* W/o-Hf0.5Zr0.5O2/W stack in short circuit ((001)-oriented Pca2_1 film, (110)-oriented metal), monodomain layer 8 cation planes thick, ordered cation sublattice, abrupt junctions, bcc W strained to be commensurate with the layer, P measured from cubic fluorite, F-rich upper interface (1/2 extra per outermost cation), polarized toward it: TASK on r2SCAN+rVV10 geometries (remark: the same calculation in HSE06 missed its lab check) electron barrier Φ_e at the interface with negative bound polarization charge 2.05 eV, n-type Schottky barrier with polarisation pointing towards the interface 2.36 eV, p-type Schottky barrier with polarisation pointing away from the interface 3.32 eV, φ_Bp at the interface where P points from the film into the electrode 3.01 eV